Calculated properties

Compound	Symmetry	Theory	Mean electron effective mass [electron masses]	experiment
KNbSe2	P63/mmc, hexagonal	r²SCAN	0.85	-
barium sulfide	P63/mmc, hexagonal	r²SCAN	0.61	-
SrZnGaP2	R-3m, rhombohedral	r²SCAN	0.37	-
hexagonal zinc indium sulfide	P3m1, trigonal	r²SCAN+rVV10	0.18	-
cubic perovskite rubidium manganese trichloride	-	r²SCAN+U+rVV10	0.92	-
B2SeS	P63mc, hexagonal	r²SCAN+rVV10	0.44	-
Ba2LuSbO6	Fm-3m, cubic	r²SCAN	0.38	-
SrP2	P21/c, monoclinic	r²SCAN	0.56	-
tetragonal double perovskite Sr2CdWO6	-	r²SCAN	3.17	-
zinc diphosphide	I4122, tetragonal	r²SCAN+rVV10	0.28	-
Ba2HfSnO6	P4/mmm, tetragonal	r²SCAN	0.39	-
tetragonal rutile tin dioxide	-	r²SCAN	0.22	electron mass 0.3 m_e (density-of-states)
PON	I212121	r²SCAN	0.80	-
Gd2S3-type yttrium oxide	-	r²SCAN	0.69	-
indium(I) bromide	Fm-3m, cubic	HSE06 with spin-orbit coupling where it matters	0.32	-
ZnGe2As2S2	P-3m1, trigonal	HSE06 with spin-orbit coupling where it matters	0.30	-
Ba2TiO3(TeO3)	R3m, rhombohedral	r²SCAN	1.63	-
KAgTe2	P4/mbm, tetragonal	r²SCAN	0.57	-
NaNbO2	P-6m2, hexagonal	r²SCAN	1.26	-
γ-gallium selenide	-	r²SCAN	0.17	GaSe (hexagonal, P63/mmc): electron mass 0.5 m_e (in the basal plane)
Dion–Jacobson RbSr2Nb3O10	-	r²SCAN	0.45	-
GaGeS	R-3m	r²SCAN+D4	0.18	-
WMoO6	Pm	r²SCAN+D4	0.91	-
Si7AsH7	Pm, monoclinic	r²SCAN+rVV10	0.38	-
lead hydroxyiodide	Pnma, orthorhombic	r²SCAN+rVV10	0.63	-
CdZnSi2As4	I-4, tetragonal	r²SCAN+rVV10	0.14	-
InGaS2	P63mc, hexagonal	r²SCAN	0.23	-
NaZnP	P4/nmm, tetragonal	r²SCAN	0.28	-
KAgSe	P4/nmm, tetragonal	r²SCAN+rVV10	0.20	-
Th2PON	P3m1, trigonal	r²SCAN	1.17	-
KHf2N3	I4/mmm	r²SCAN	0.34	-
CaSn2N2	P-3m1, trigonal	r²SCAN	0.87	-